Computed values

[r2SCAN] Bi₂RhMg (P3̄m1): CIELAB lightness = 83, CIELAB a* = 1, CIELAB yellow-blue coordinate b* = 7, metric chroma C*ab = 7
[r2SCAN] GaZnTm (P6₃/mmc): CIELAB lightness = 76, CIELAB a* = 6, CIELAB yellow-blue coordinate b* = 12, metric chroma C*ab = 13